When a Zn_Al center (site 2 of 4) in orthorhombic Al5Ga3Sr2 (space group C222) (sublattice concentration 1/15) is calculated with MACE-MPA-0 (machine-learned potential), the substitutional energy is -0.06 eV.
When CaPd2Sb (space group Pnma) is calculated with r2SCAN+SOC (remark: doubtful: it includes the strain energy of another functional's geometry), the E_form is -0.83 eV atom⁻¹.
We ran r²SCAN on LaAg3In2 (space group P63/mmc) and found that its DOS near E_F (about ±0.4 eV) is 0.359 states/eV per atom.
We ran HSE on a neutral As_In center (next to 1 As and 3 P) in monoclinic GaIn2P2As (space group Cm) (supercell size: 36 atoms) and found that its computed widest band gap in the vicinity of the Fermi level is 0.635 eV and its computed HOMO-LUMO energy gap ΔE_HL is 0.635 eV.
We ran r²SCAN on a Ga_Si center in monoclinic BaSiSe3 (space group C2/m) (sublattice concentration 1/8) and found that its a is 11.37 Å, its b lattice parameter is 9.567 Å, its lattice constant c is 5.340 Å, its average bond length at the dopant site (4 nearest neighbors) is 2.391 Å and its relative change in volume per atom is -0.463 %.
When trigonal CuZnPt7 (space group P312) is calculated with r²SCAN, the polycrystalline transverse sound velocity is 2.035 km s⁻¹ and the θ_D from elastic constants is 278.3 K.
We ran r²SCAN on Ga2B3N3As2 (space group Cm) and found that its E_form is -0.10 eV atom⁻¹.
When the (010) facet of triclinic AgBaF5 (space group P-1) (slab thickness = 13.5 Å) is calculated with HISS (remark: doubtful: it includes the strain energy of another functional's geometry), the surface energy σ is 0.37 J m⁻².
We ran PBE0-1/3 on cubic AuBa2Sb (space group Fm-3m) and found that its volume per atom is 35.4 Å³ per atom.
We ran PET-OMat-S (machine-learned potential) on rhombohedral CoLa2Ba (space group R-3m) and found that its elastic constant C44 is 5.52 GPa, its Hill-averaged Poisson ratio is 0.309, its longitudinal sound velocity v_l (polycrystalline) is 2.305 km s⁻¹, its polycrystalline transverse sound velocity is 1.211 km s⁻¹ and its θ_D from elastic constants is 120.3 K.
When S substituting for F (site 1 of 2) in Rb3SbF6 (space group R3) (1 in 24) is calculated with HSE, the computed widest band gap in the vicinity of the Fermi level is 2.360 eV, the computed HOMO-LUMO energy gap ΔE_HL is 1.452 eV, the total magnetization of the cell is 1 μB and the largest local magnetic moment (spin contribution) is 0.320 μB.
When the (10-10) facet of hexagonal Cu2AuY3Mg3 (space group P-62m) (slab thickness = 19.2 Å) is calculated with HSE12, the E_vac − E_F is 3.07 eV.
We ran HSE on a Ta_Zr center in tetragonal Ir2Zr (space group I41/amd) (sublattice concentration 1/8) and found that its DOS near E_F (about ±0.4 eV) is 0.401 states/eV per atom.
We ran r²SCAN on a Li_Na center (site 1 of 2) in rhombohedral LaNa2KCl6 (space group R3) (sublattice concentration 1/6) and found that its a is 7.175 Å, its lattice constant c is 19.40 Å, its average bond length at the dopant site (6 nearest neighbors) is 2.702 Å and its relative change in volume per atom is -1.954 %.
When monoclinic Zn2Zr4S (space group C2/m) is calculated with r²SCAN, the shortest interatomic contact is 2.482 Å.
When tetragonal TiZrSi2O8 (space group I-4) is calculated with GGA-PBEsol (remark: doubtful: it relaxed to a cell whose proportions differ from the given one's by over 8%), the volume per atom is 9.3 Å³ per atom.